Calculated properties

AlAs<sub>5</sub>In<sub>4</sub> [R3m, No. 160] was studied in MACE-MPA-0 (machine-learned potential), where its VRH shear modulus G equals 22.01 GPa, its VRH-averaged elastic modulus E equals 58.23 GPa, its elastic stiffness constant C<sub>11</sub> equals 91.14 GPa, its elastic stiffness constant C<sub>12</sub> equals 39.64 GPa, its elastic stiffness constant C<sub>13</sub> equals 32.81 GPa and its elastic stiffness constant C<sub>33</sub> equals 99.51 GPa.
Suzuki-type Cl<sub>8</sub>Li<sub>6</sub>Mg [Fm-3m, No. 225] was studied in PET-MAD-S 1.6 (machine-learned potential), where its VRH shear modulus G equals 20.07 GPa, its VRH-averaged elastic modulus E equals 49.41 GPa, its elastic stiffness constant C<sub>11</sub> equals 53.03 GPa, its elastic stiffness constant C<sub>12</sub> equals 19.44 GPa and its elastic stiffness constant C<sub>44</sub> equals 22.60 GPa.